Q: What does DFT (r2SCAN) give for a Ga atom (bonded to 4 O; 3.54 Å from the defect) at interstitial H (charge -1; as a hydroxyl; nearest metals Zn at 2.4 Å, Zn at 2.4 Å, Ga at 2.5 Å, In at 2.9 Å and Ga at 2.9 Å) in a-InGaZnO4 (low density, 5.53 g/cc) (remark: such values missed their lab check; a learned potential made the glass; metals trap two of the electrons, and in HSE06 such forms are almost never as stable as charge +1; includes a lasting rearrangement of the glass)?
A: The quadrupole coupling C_Q of ⁷¹Ga is 13.5 MHz and the field-gradient asymmetry η is 0.49.

Task: estimate the DFT (r2SCAN) result for an interstitial Au atom (Au_{i}) in α-quartz SiO2 (net spin moment: 1 μB for charge 0, 0 μB for charge -1, metastable defect configuration for charge 0) (remark: one charge is never the lowest (negative U)).
Answer: mass-weighted displacement ΔQ between the charge states (0/-1) 2.82 amu^½ Å and largest displacement of an atom between the charge states (0/-1) 0.22 Å

Task: estimate the harmonic transition-state theory on rev-vdW-DF2 result for *CCH2CHC → *CCHCHC + *H over Ir(111) (remark: this method missed its lab check on barriers).
Answer: log10 of the forward rate constant in s⁻¹ (200 °C) 5.8, log10 of the forward rate constant in s⁻¹ (300 °C) 7.1, log10 of the forward rate constant in s⁻¹ (400 °C) 8.0 and log10 of the backward rate constant in s⁻¹ (300 °C, per site at unit coverages) 4.7

Task: estimate the rev-vdW-DF2 result for Rh_W in free-standing monolayer 2H-WS2 (remark: such values missed their lab check).
Answer: transition level above valence band (0/-1) 1.31 eV, transition level below conduction band (0/-1) 0.56 eV, transition level relative to the vacuum level (0/-1) -4.62 eV, transition level above valence band (-1/-2) 2.53 eV, transition level below conduction band (-1/-2) -0.67 eV and transition level relative to the vacuum level (-1/-2) -3.40 eV

Q: What does DFT (r2SCAN) give for ZrGa2-type Al2Ti (in the setting with a < b) (remark: not checked against measurements)?
A: The Fermi surface area summed over both spins is 16.3 Å⁻², the mean Fermi velocity is 4.97 ×10⁵ m/s and the density of states at the Fermi level is 0.364 states/(eV atom).

Task: estimate the rev-vdW-DF2 result for adsorbed H2 on Al3Sc(111) (mixed Al/Sc termination, N precoverage 13.8 nm⁻²) (A = 1.16 nm²) (remark: this method missed its lab check on clean surfaces; the surface itself rearranges; the layer rearranges into a lower form than its reference; the layer is metastable; it binds differently on the clean surface).
Answer: change in adsorption energy from the clean surface (positive if weaker) 0.20 eV

Task: estimate the r²SCAN + SOC + Boltzmann transport with a constant mean free path result for Ti2GaN MAX phase (crystal structure from r2SCAN) (remark: not checked against measurements).
Answer: transverse orbital magnetoresistance Δρ/ρ (averaged over three axes, with field times mean free path at 100 T nm) 2.3 %, transverse orbital magnetoresistance Δρ/ρ (averaged over three axes, with field times mean free path at 1000 T nm) 50 %, longitudinal orbital magnetoresistance Δρ/ρ (averaged over three axes, with field times mean free path at 100 T nm) 0.45 % and longitudinal orbital magnetoresistance Δρ/ρ (averaged over three axes, with field times mean free path at 1000 T nm) 8.3 %

Task: estimate the ωB97M(2)//PBE0-D3(BJ) result for the gas-phase reaction Bi(tBu)Cl2 → BiCl2 + tBu (remark: not checked against measurements).
Answer: bond dissociation enthalpy at 298 K 199.5 kJ/mol

Q: What does scalar-relativistic LDA give for an isolated system of one neutral titanium atom and one neutral manganese atom (lowest-energy state found, with respect to the isolated atoms) (remark: not checked against measurements)?
A: The interaction energy (1.1 Å apart) is 22.59 eV, the interaction energy (1.2 Å apart) is 9.245 eV, the interaction energy (1.3 Å apart) is 1.673 eV, the interaction energy (1.4 Å apart) is -2.212 eV, the interaction energy (1.5 Å apart) is -3.850 eV and the interaction energy (1.6 Å apart) is -4.340 eV.

Q: What does rev-vdW-DF2 give for Br_S in free-standing monolayer 1T-PtS2 (remark: such values missed their lab check)?
A: The transition level above valence band (+1/0) is 0.91 eV, the transition level below conduction band (+1/0) is 0.85 eV, the transition level relative to the vacuum level (+1/0) is -5.65 eV, the transition level above valence band (0/-1) is 1.91 eV, the transition level below conduction band (0/-1) is -0.15 eV and the transition level relative to the vacuum level (0/-1) is -4.66 eV.

Q: What does HSE06 on r²SCAN geometries give for an O atom (bonded to 2 In and 2 Zn; 3.14 Å from the defect) at interstitial H (charge -1; as a hydroxyl; nearest metals Zn at 2.5 Å, In at 2.7 Å, Ga at 2.7 Å, Ga at 2.9 Å and Ga at 3.0 Å) in amorphous InGaZnO_x (In/Ga/Zn molar ratio 2/1/2) (remark: such values missed their lab check; a learned potential made the glass; it may ionize in a larger cell; metals trap two of the electrons, and in HSE06 such forms are almost never as stable as charge +1; includes a lasting rearrangement of the glass)?
A: The quadrupole coupling C_Q of ¹⁷O is 2.55 MHz.

Q: What does DFT (r2SCAN) give for the H–Al complex (H_{i}–Al_{Ga}) in GaN (charge -1, Cs symmetry, local vibrational mode: the 6th highest of 6, in a phonon gap)?
A: The share of the mode's kinetic energy (on the defect's Al) is 0.51, the share of the mode's kinetic energy (on a Ga 1.83 Å from the defect's H) is 0.05, the share of the mode's kinetic energy (on a Ga 1.84 Å from the defect's H) is 0.05, the share of the mode's kinetic energy (on an N 1.93 Å from the defect's Al) is 0.03, the share of the mode's kinetic energy (on an N 1.98 Å from the defect's Al) is 0.03 and the angle of the motion from the c axis (for the defect's Al) is 53 degrees.

Q: What does ωB97X-D3(BJ) give for the reactant complex of the gas-phase silylation RhCl(PF3)2 + Si2H6 → Rh(SiH3)(PF3)2 + SiH3Cl (singlet)?
A: The Rh-Cl distance (bond that the reaction breaks) is 2.34 Å, the Rh-Cl Mayer bond order (bond that the reaction breaks) is 0.82, the Si-Si distance (bond that the reaction breaks) is 2.82 Å, the Si-Si Mayer bond order (bond that the reaction breaks) is 0.20, the Rh-Si distance (bond that the reaction forms) is 2.32 Å and the Rh-Si Mayer bond order (bond that the reaction forms) is 0.91.

Task: estimate the r²SCAN+rVV10 result for rutile-structured TiO2 with V-for-Ti and N-for-O substitutions (2 and 2, respectively, per 8-f.u. supercell) (most stable arrangement identified, P1 cell fully relaxed at 0 GPa) (remark: not checked against measurements).
Answer: effective coordination number of Ti 5.6, largest displacement of Ti from its ideal site 0.18 Å, largest displacement of O from its ideal site 0.10 Å and largest displacement of N from its ideal site 0.11 Å

Q: What does PBEsol ΔSCF on r²SCAN+rVV10 geometries give for a C atom (bonded to 3 H and C; one of 4 alike) of intact adsorbed SiH2(NEt2)2 on adsorbate-free CoSi2(111) cut to expose an intact Si-Co-Si sandwich layer (surface coverage 0.91 nm⁻²) (remark: not checked against measurements; partly dissociated, with a bond stretched by over 18%; at best metastable, as a reacted form is lower)?
A: The core-level C 1s binding-energy shift (relative to C bonded to 3 H and C in gaseous SiH2(NEt2)2, after adding the adsorbate-free surface's work function) is -0.47 eV.

Task: estimate the r²SCAN+rVV10 result for a free-standing HfO2 slab (parent phase: polar orthorhombic Pca21, orientation: (001), cation layers: 6) (polar c axis, 1 O replaced by N on the positive surface and 1 by F on the negative surface per 26 Å² cell) (remark: the same calculation in HSE06 missed its lab check; the k-mesh can miss a band edge).
Answer: ionisation energy (from the bulk band edge, polarization's positive face) 7.42 eV and ionisation energy (from the bulk band edge, polarization's negative face) 7.76 eV

Q: What does DFT (r2SCAN) give for C at 12.1 atoms per nm² sandwiched by CsCl-type NiAl(110) on either side (layers listed bottom to top, close-packed directions aligned) (remark: this method missed its lab check; an idealized interface)?
A: The work of separation (at the weakest cut) is 2.14 J/m².

Task: estimate the rev-vdW-DF2 result for C* on Ru(10-11).
Answer: shortest bond from adsorbate C to surface Ru 2.01 Å

Q: What does ωB97M(2) with measured sublimation enthalpies and rev-vdW-DF2's formation energy of the solid give for the reaction 3 MoCl5(g) + SiCl4(g) + 19/2 H2(g) → Mo3Si(s) + 19 HCl(g) (remark: the same calculation in ωB97M-V missed its lab check)?
A: The reaction enthalpy at 298 K is -0.28 eV.

Task: estimate the scalar-relativistic MP2 result for an isolated system of one neutral hydrogen atom and one neutral tin atom (lowest state identified, atoms colliding head-on, vs. initial relative kinetic energy) (remark: not checked against measurements).
Answer: distance of closest approach (at 1 eV) 1.237 Å, distance of closest approach (at 3 eV) 1.152 Å, distance of closest approach (at 10 eV) 0.982 Å, distance of closest approach (at 30 eV) 0.766 Å, distance of closest approach (at 100 eV) 0.526 Å and distance of closest approach (at 300 eV) 0.3546 Å

Q: What does ωB97X-D3(BJ) give for the gas-phase conversion of MoO2Cl2 to MoO2(SiH3)Cl via silylation by Si2H6 with release of SiH3Cl (remark: a species has a lower, rearranged form)?
A: The Mo-Si distance (new bond in the first product) is 2.55 Å, the Mo-Si Mayer bond order (new bond in the first product) is 0.93 and the Hirshfeld charge on the Mo in the first product is 0.78 e.

Q: What does harmonic transition-state theory on rev-vdW-DF2 give for the reaction SiCl2SiCl3* → SiCl3* + SiCl2* on Si-terminated tetragonal MoSi2(112) precovered with 7.3 N per nm² (A = 1.24 nm²) (remark: this method missed its lab check on clean surfaces' barriers; the surface itself rearranges; the layer has a lower arrangement that the search missed; may include a further rebuilding of the surface; a lower path, on which other bonds change too, may exist)?
A: The log10 of the forward rate constant in s⁻¹ (200 °C) is -2.4, the log10 of the forward rate constant in s⁻¹ (300 °C) is 0.2 and the log10 of the forward rate constant in s⁻¹ (400 °C) is 2.1.

Q: What does PBE0-D3(BJ)//ωB97X-D3(BJ) give for gaseous MoSF (name: fluorosulfidomolybdenum) (remark: not checked against measurements; a ground state's spin is unsure)?
A: The adiabatic electron affinity is 1.71 eV and the anion vertical detachment energy is 1.92 eV.

Task: estimate the DFT (PBEsol) result for polar orthorhombic (Pca21) ZrO2 with Al on 3.12% of the cation sites and F on 1.56% of the anion sites (stress-free, one quasi-random Zr31AlO63F cell, uniform polarization reversal through the tetragonal structure) (remark: the same calculation in r2SCAN+rVV10 missed its lab check; real films switch at far lower fields).
Answer: intrinsic coercive field from the path's steepest slope (forward) 9.9 MV/cm and intrinsic coercive field from the path's steepest slope (backward) 10.6 MV/cm

Q: What does rev-vdW-DF2 give for the sublimation of 2 mol of solid BiI3 to 1 mol of gaseous Bi2I6 (layered, space group R-3, Z = 2 per primitive cell) (remark: this method missed its lab check on differences between like compounds)?
A: The change in zero-point energy on sublimation is -1.7 kJ/mol.

Q: What does HSE06 ΔSCF on r²SCAN+rVV10 geometries give for an N atom (in C9H17N2Zr; bonded to 2 C and Zr, and to Zr of the surface; one of 2 alike) of the adsorbed product of the step O-H* + ZrCp(NMe2)3 → O-Zr(C5H5)(NMe2)2* + HNMe2 on hydroxylated monoclinic ZrO2(-111), with 4.5 bridging OH per nm² (coverage 0.75 per nm²) (remark: not checked against measurements; the product may have lower forms)?
A: The core-level N 1s binding-energy shift (relative to N bonded to 2 C and Zr in gaseous ZrCp(NMe2)3) is -0.25 eV.

Task: estimate the r²SCAN+rVV10 result for ZB GaN:Zn (Zn on 18.8% of cation sites, compensating V_N on 6.25% of N sites) (unstressed, disorder represented by a single Ga39Zn9N45 quasirandom cell) (remark: not checked against measurements).
Answer: energy relative to the wurtzite phase 31.6 meV per formula unit

Task: estimate the PBE0-D3(BJ) result for gaseous SnMe3(dmae) (dmae: 2-dimethylaminoethoxo).
Answer: Sn-C distance (centre to ligand) 2.142 Å, Sn-O distance (centre to ligand) 1.993 Å, Sn-N distance (centre to ligand) 3.118 Å, intrinsic atomic orbital charge on the central Sn 1.36 e and Bader charge on the central Sn 1.83 e

Q: What does HSE06-D3(BJ)//r²SCAN+rVV10 give for the reaction Zn* + 2 Hhfac(g) → Zn vacancy holding 2 H + Zn(hfac)2(g) at a top Zn atom (originally bonded to 3 O) on ZnO(10-10) (wurtzite, P6_3mc, bare surface) (cell area 1.34 nm²) (remark: r2SCAN+rVV10 missed its lab check on which materials etch; a structure isn't fully relaxed)?
A: The overall reaction energy per atom removed is -1.02 eV.

Task: estimate the ωB97M-V/SMD//B3LYP-D4 with no outer waters result for the aqueous-phase ligand substitution step [SiO2(OH)2]²⁻ + H4SiO4 ⇄ [SiO(H2SiO4)(OH)2]²⁻ + H2O (ligand, in any protonation state: silicate) (remark: not checked against measurements, and ωB97M-V/SMD's mean absolute error on binding constants is 8.1 log units).
Answer: log10 of the equilibrium constant at 25 °C 10.2 and standard Gibbs energy of reaction at 25 °C -58.1 kJ/mol

Task: estimate the RPBE + a Boltzmann size-effect model result for h-HfRuP (Fuchs–Sondheimer p = 0, no grain-boundary scattering, averaged over orientations) (remark: not checked against measurements; its bulk resistivity comes from a calculation that missed its lab check; the phonons aren't converged; the lattice has imaginary phonons at 295 K in one or more functionals; the mean free path is too short for Boltzmann transport to be reliable).
Answer: square-wire resistivity at 295 K (5 nm wide) 559 μΩ cm, square-wire resistivity at 295 K (10 nm wide) 528 μΩ cm, square-wire resistivity at 295 K (20 nm wide) 513 μΩ cm and square-wire resistivity at 295 K (50 nm wide) 504 μΩ cm

Task: estimate the r²SCAN-D4//ωB97X-D3(BJ) result for the gas-phase dissociation SbH(NHMe)2 → SbH(NHMe) + NHMe (remark: not checked against measurements).
Answer: bond dissociation energy at 0 K 2.19 eV